[r2SCAN] Cu2SiTe2Se (Cmc2_1, #36): cv at 298 K = 0.288 J/g·K
[HSE06] Ti5CaO11 (Pnma, #62), electron transport: absolute Seebeck coefficient S(T = 300 K) at doping level N = 1e+18 cm⁻³ = -670 μV/K, absolute Seebeck coefficient S(T = 300 K) at doping level N = 1e+19 cm⁻³ = -472 μV/K, absolute Seebeck coefficient S(T = 300 K) at doping level N = 1e+20 cm⁻³ = -276 μV/K, absolute Seebeck coefficient S(T = 300 K) at doping level N = 1e+21 cm⁻³ = -102 μV/K
[r2SCAN] Sr2O2F2 (C2/m, #12): one-dimensional rms displacement of Sr atoms at 298 K = 0.083 Å, one-dimensional rms displacement of O atoms at 298 K = 0.100 Å, one-dimensional rms displacement of F atoms at 298 K = 0.107 Å
[r2SCAN] Al8Cu4Pr (I4/mmm, #139): ρa(300 K) = 14 uOhm cm, ρc(300 K) = 13 uOhm cm